Simulation summary

C11b MoSi2(110) / 4 atomic planes of bcc W(110) / C11b MoSi2(110) junction, layers given from bottom to top, coincidence supercell of 4:10:4 surface cells, strain ≤ 0.7%, close-packed directions rotated by 4° then 4° from one crystal to the next; PBEsol + Landauer transport (remark: the same calculation in r2SCAN missed its lab check on sharp joins of pure metals; an idealized interface; sensitive to the cell, as the crystal has few channels); resistance-area product: 15.7 fΩ m²; average electron reflection coefficient: 65.5 %; specific Landauer conductance (per unit area): 0.04172 ×10¹⁵ S/m²
(3 1 0) antiphase domain boundary with translation vector 1/2[1 1̄ 1] in OsAl with the CsCl structure; PBEsol + Landauer transport (remark: the same calculation in r2SCAN missed its lab check on pure metals' clean boundaries); resistance-area product: 2.12 fΩ m²; average electron reflection coefficient: 73.6 %; specific Landauer conductance (per unit area): 0.3468 ×10¹⁵ S/m²
Ir2Si-terminated MnP-type IrSi(101) / 7.3 O atoms per nm² / Ir2Si-terminated MnP-type IrSi(101) junction, bottom-up layer sequence, 0° between close-packed rows, leads aligned with one another; PBEsol + Landauer transport (remark: the same calculation in r2SCAN missed its lab check on sharp joins of pure metals; an idealized interface; may not be converged; a lower structure may exist); resistance-area product: 11.5 fΩ m²; average electron reflection coefficient: 74.6 %; specific Landauer conductance (per unit area): 0.06469 ×10¹⁵ S/m²
(336̄5) twin GB in TaN (WC prototype); LDA + Landauer transport (remark: the same calculation in r2SCAN missed its lab check on pure metals' clean boundaries; a lower structure may exist; sensitive to the cell, as the crystal has few channels; its magnetic state is unsure); resistance-area product: 45.7 fΩ m²; average electron reflection coefficient: 65.7 %; specific Landauer conductance (per unit area): 0.01438 ×10¹⁵ S/m²
(112̄6)[11̄00] symmetric tilt grain boundary of hcp Hf; PBEsol + Landauer transport (remark: the same calculation in r2SCAN missed its lab check; a lower structure may exist); resistance-area product: 1.54 fΩ m²; average electron reflection coefficient: 47.5 %; specific Landauer conductance (per unit area): 0.3096 ×10¹⁵ S/m²